Calculated properties

formula & symmetry & case & theory & ionization energy [eV] & observed \\
\hline
pretulite (ScPO4) & - & (110) surface plane, 7.0-Å-thick slab & DFT (PBE) & 7.79 & - \\
Bi2Te2Se & - & atomically thin sheet & HSE06 hybrid DFT & 5.80 & - \\
BaAl2Si2(010) slab & Pnma & 4.3-Å-thick slab & DFT (PBE) & 3.65 & - \\
baddeleyite-type TiO2 & P21/c & (100) surface, 9.4 Å film & rev-vdW-DF2 & 7.82 & TiO2 (anatase, I41/amd): ionisation energy 7.3 eV (valence band maximum relative to vacuum) \\